Simulation summary

When a single Zr adatom on Zr(0001) is calculated with GGA-PBEsol (remark: the same calculation in r2SCAN+rVV10 missed its lab check on barriers), the hopping diffusion barrier in the easiest direction is 0.066 eV.

We ran harmonic transition-state theory on r²SCAN+rVV10//rev-vdW-DF2 on the reaction Ru(acac)2(CO)2* → Ru(acac)2(CO)* + CO* on Al-terminated RuAl(100) precovered with 1.9 acac per nm² (1.61 nm² cell, acac: acetylacetonate) (remark: the same calculation in rev-vdW-DF2 missed its lab check on clean surfaces' barriers; the barrier may be too high, as the path starts above the reactants' lowest state; the saddle has no imaginary mode on a rigid slab; any barrier to entering the layer is left out; may be too fast, as any rise to the separated fragments isn't counted) and found that its log10 of the reaction probability per collision from the gas (300 °C, if the layer doesn't block it) is 0.0.